Simulation summary

Within PBE+U, BiFe7O12 in Cm is found to have a ΔEf of -1.60 eV/atom.
Within GFN1-xTB (tight binding), rhombohedral ordered InP0.6As0.4 in R3m is found to have an elastic stiffness constant C44 of 15.95 GPa, a ν_VRH of 0.357, a Vickers hardness predicted by an empirical model of 2.929 GPa, a speed of sound (longitudinal, polycrystalline) of 4.173 km s⁻¹, a transverse elastic wave velocity in the polycrystal of 1.970 km s⁻¹ and a ΘD (elastic) of 219.6 K.
In the lab, Se (P3121) at ambient pressure shows a band gap of 1.8 eV (0 K). trigonal Se in P3221 (under an applied pressure of 4 GPa) was studied in PBE+D3(BJ) (remark: doubtful: the gap is so narrow that the bands may be crossed or inverted), where its calculated VBM–CBM gap equals 0.11 eV.
When BaO3Ti (P4mm) is measured, the electron mass is 6.5 m_e (n-type). orthorhombic perovskite BaO3Ti (under uniaxial strain of +3% in the [100] direction) was studied in GLLB-SC, where its conduction-band effective mass equals 1.10 m₀.
BiAs3Se2Te4 in R3m was studied in LDA (remark: doubtful: it includes the strain energy of another functional's geometry), where its ΔEf equals -0.10 eV/atom.
Within PBE, monoclinic BaCClNS in P21/m (under uniaxial strain of +3% in the [010] direction, other dimensions fixed) is found to have a lowest ω_opt(Γ) (< 0 if imaginary) of 54.03 cm-1, an ε∞ (isotropic average) of 3.247 and an orientationally averaged refractive index in the long-wavelength limit of 1.802.
orthorhombic HfSi in Cmmm was studied in PBE, where its lowest ω_opt(Γ) (< 0 if imaginary) equals 87.54 cm-1.
Within r2SCAN, L12 Cu3Pd in Pm-3m (-1% (111) biaxial strain) is found to have a mean density of states in a window of roughly ±0.2 eV centred on EF of 0.343 states/eV per atom, an average band velocity magnitude at EF of 6.908 10⁵ m/s, a total energy per atom referenced to zero strain of 2.541 meV atom⁻¹ and an average in-plane normal stress (+ tensile, − compressive) of -3.223 GPa.
Cd8STe7 in Pmmm was studied in PBEsol, where its ΔEf equals -0.27 eV/atom.
Mg2CdPAs in P3m1 (+2.4% biaxial strain in the (0001) plane) was studied in PBE, where its cell length a equals 4.347 Å, its c-axis lattice parameter equals 6.693 Å, its crystallographic density Dx equals 4.046 g/cm3, its mean nearest-neighbour distance equals 2.715 Å, its shortest center-to-vertex distance in the Cd coordination polyhedron equals 2.674 Å and its first-shell Cd bond distance (max.) equals 2.717 Å.
Within PBEsol, WTiS4 in Imma (at 15 GPa) is found to have a mean density of states in a window of roughly ±0.4 eV centred on EF of 0.440 states/eV per atom.
monoclinic ordered Si0.5Ge0.5 in C2/m (+1.5% (100) biaxial strain) was studied in PBEsol, where its conduction-band effective mass equals 0.28 m₀.
hexagonal O2Si in P6222 (under uniaxial strain of +1.5% in the [1-100] direction) was studied in r2SCAN, where its strain averaged over the two transverse directions equals -0.490 %.
Within PBE, tetragonal C2Sc3Tl2V3 in P-4m2 (-0.5% (110) biaxial strain) is found to have a net magnetization of 0.29 Bohr magnetons per atom.
rhombohedral Mg3SSe3Zn in R3m was studied in PBEsol0, where its calculated VBM–CBM gap equals 3.73 eV.
Within PET-OMAD-S (machine-learned potential), PtCdSeTe in P4/mmm (remark: without LO-TO splitting) is found to have a highest Γ-point phonon frequency of 186 cm-1.
Ba2SnTiO6 in Fm-3m (at 5 GPa) was studied in PBE, where its calculated minimum vertical band gap equals 3.004 eV.
Within r²SCAN+SOC, monoclinic C4Si3Ta in Cm is found to have a mean density of states in a window of roughly ±0.2 eV centred on EF of 0.279 states/eV per atom.
trigonal Br3CuLi2 in P-3m1 was studied in HSE06, where its calculated VBM–CBM gap equals 3.87 eV.
Within SevenNet-l3i5 (machine-learned potential), orthorhombic Fe2MnNi5Pt4 in Pmm2 is found to have a shear modulus (VRH average) of 67.91 GPa and a Hill-averaged Young's modulus of 180.4 GPa.
In the lab, unstrained FeO3Ti (ilmenite, R-3) shows a = 5.08, c = 14.03 Å and a density of 4.788 g/cm³ (298 K, X-ray diffraction). Within PBEsol, ilmenite (FeO3Ti) (under uniaxial strain of -1% in the [0001] direction) is found to have a cell length a of 5.038 Å, a c-axis lattice parameter of 13.73 Å, a crystallographic density Dx of 5.008 g/cm3, a mean nearest-neighbour distance of 1.922 Å, a shortest center-to-vertex distance in the O coordination polyhedron of 1.898 Å and a first-shell O bond distance (max.) of 2.121 Å.
Within r2SCAN, tetragonal ordered Ge0.5Si2.5N4 in I-4 (-2% (110) biaxial strain) is found to have an atomic volume of 9.5 Å³/atom.
Within PBEsol, cubic GeHfNi in F-43m is found to have a lowest ω_opt(Γ) (< 0 if imaginary) of 199.8 cm-1.
Within LDA, rhombohedral AgSbSe2 in R-3m is found to have a mean density of states in a window of roughly ±0.2 eV centred on EF of 0.186 states/eV per atom and an average band velocity magnitude at EF of 5.521 10⁵ m/s.
A freestanding sheet of Sb2Te3 was studied in r²SCAN+D4, where its IP equals 4.88 eV.
Within PET-OMat-S (machine-learned potential), Fe2CoNi in P4/mmm is found to have an atomic volume of 11.4 Å³/atom.
Within LDA, rhombohedral GaS in R-3m (+2.4% (0001) biaxial strain) is found to have a directionally averaged hole effective mass (harmonic mean) of 0.293 m₀, a total energy per atom referenced to zero strain of 10.07 meV atom⁻¹ and an average in-plane normal stress (+ tensile, − compressive) of 3.126 GPa.
cubic Na2Te4Zn3 in P-43m was studied in PET-OMAD-S (machine-learned potential), where its shear modulus (VRH average) equals 7.02 GPa, its Hill-averaged Young's modulus equals 19.60 GPa, its elastic stiffness constant C11 equals 45.84 GPa, its elastic stiffness constant C12 equals 24.81 GPa and its elastic stiffness constant C44 equals 5.32 GPa.
hexagonal S4SnW in P-6m2 was studied in SevenNet-l3i5+D3(BJ) (machine-learned potential), where its B0 equals 58 GPa.
tetragonal AuCl6Cs2Sb in P4/mmm (under an applied pressure of 2 GPa) was studied in optB88-vdW, where its calculated VBM–CBM gap equals 0.00 eV.
trigonal CrMoN5Nb3 in P3m1 was studied in PBEsol, where its atomic volume equals 10.0 Å³/atom.
tetragonal CdPbS2 in I4/mcm (under an applied pressure of 4.5 GPa) was studied in SevenNet-0 (machine-learned potential), where its atomic volume equals 21.7 Å³/atom.